First-principles data

With DFT (r2SCAN), we obtain for MgHfCu2 [P4/mmm, #123] a nearest-neighbour bond length d(Hf–Cu) of 2.74 Å and a nearest-neighbour bond length d(Mg–Cu) of 2.79 Å.
Calculations on WMnFe [Imma, #74] with DFT (r2SCAN) yield a closest Fe–Fe contact distance of 2.36 Å, a nearest-neighbour bond length d(Mn–Fe) of 2.39 Å and a nearest-neighbour bond length d(W–Mn) of 2.78 Å.
With DFT (r2SCAN), we obtain for Y3NiGa10 [Pmmm, #47] a closest Ga–Ga contact distance of 2.38 Å, a nearest-neighbour bond length d(Ni–Ga) of 2.45 Å and a nearest-neighbour bond length d(Y–Ga) of 3.10 Å.
Calculations on Rb2SeI2Br4 [I4/m, #87] with r2SCAN+rVV10 yield a nearest-neighbour bond length d(Se–Br) of 2.59 Å, a nearest-neighbour bond length d(Se–I) of 2.80 Å and a nearest-neighbour bond length d(Rb–Br) of 3.65 Å.